Calculated properties

Sc2In2GaN5(010) surface (Immm, no. 71), 6.8 Å thick film by GGA-PBEsol -> surface energy per unit area 0.99 J m⁻²
Ni3Si4(11-20) surface (R-3m, no. 166), 9.0 Å thick film by LDA (remark: doubtful: it includes the strain energy of another functional's geometry) -> surface energy per unit area 1.95 J m⁻²
MnFeAs (F-43m, no. 216), Zn_Mn center, 1 of 8 replaced by PBEsol+DMFT -> max. long-lived d moment (PM state) 3.073 μ_B, maximum short-time (τ = 0) d-shell moment 3.369 μ_B
Sc6RuP2 (P-62m, no. 189) by MACE-MPA-0 (machine-learned potential) -> G_Hill 43.54 GPa, VRH Young's modulus 113.0 GPa, elastic tensor component C11 145.6 GPa, elastic tensor component C12 75.14 GPa, elastic tensor component C13 69.49 GPa, elastic tensor component C33 120.5 GPa
ZnCd3SSe2Te (Amm2) by HSE -> calculated band gap 0.91 eV
β-Cr2N (P-31m), (10-10) surface, 4.1 Å film by HSE -> calculated band gap 0.00 eV [experiment: bulk Cr2N (P-31m): band gap = 0 eV (metallic, no gap)]
CaPt3PdB (P6/mmm), neutral Pt-on-Pd antisite, 36-atom cell by MS0 -> electronic density of states near the Fermi level (within about 0.4 eV) 0.453 states/eV per atom
D019 Ni3Sn, Ag_Sn center, 1 of 6 replaced by r2SCAN-L -> electronic density of states near the Fermi level (within about 0.4 eV) 1.150 states/eV per atom